ordered Cd0.75Hg0.25Se (space group Pmm2) / r2SCAN meta-GGA / harmonic average of the effective mass of holes over crystal directions: 0.151 m_e / arithmetic mean of the Voigt and Reuss shear moduli: 14.86 GPa / Hill Young's modulus E_H: 40.67 GPa / Hill-averaged Poisson ratio: 0.369 / polycrystalline P-wave velocity: 3.426 km/s
PdCuAuIn (space group Pmmm), at 1.5 GPa / r2SCAN meta-GGA / distance from palladium to the furthest atom in its first coordination sphere: 2.875 Å / dilatation ΔV/V: -1.028 %
Co3CuTaW (space group R3m) / DFT-LDA (remark: doubtful: it includes the strain energy of another functional's geometry) / E_f: 0.01 eV per atom
Na2HCl (space group P4/mmm) / rVV10 / harmonic average of the effective mass of holes over crystal directions: 1.337 m_e / arithmetic mean of the Voigt and Reuss shear moduli: 16.81 GPa / Hill Young's modulus E_H: 41.53 GPa / elastic tensor component C11: 48.98 GPa / elastic tensor component C12: 19.52 GPa
CCl3F (space group Pnma), at a pressure of 6 GPa / HSE06+D3 / calculated band gap E_g: 6.60 eV
SiGe3N4O2 (space group P1), +4.5% biaxial strain in the (001) plane, other dimensions held / GW (G0W0@HSE06) / calculated E_g^dir: 5.109 eV
CoGeSm (space group P4/nmm) / PET-OMat-S (machine-learned potential) / cell volume per atom: 19.3 Å³ per atom
Ba2BiI (space group R-3m) / PET-OMAD-S (machine-learned potential) / lowest zone-center optical phonon frequency (negative if imaginary): 50.71 cm^-1